formula; space group; functional; result
orthorhombic Cu4Ni5CoLa2; Cmmm; r²SCAN; cell volume per atom 14.6 Å^3/atom
tetragonal TlCs4I4Cl; I4; r²SCAN; "orientationally averaged electronic relative permittivity εr,∞ 2.841; long-wavelength index of refraction (isotropic average) 1.686; birefringence Δn (ne − no) -0.061"